Simulation summary

C at the 86° (8 -9 1 5)/(4 -3 -1 -15) asymmetric GB in hcp Ru (lowest-energy structure located, 7.72 solutes per nm²) was studied in r2SCAN meta-GGA (remark: not checked against measurements; the solute changed the boundary's structure; a lower structure may exist), where its segregation energy per solute, mean, from its most favourable site in bulk Ru (negative if bound) equals -1.38 eV.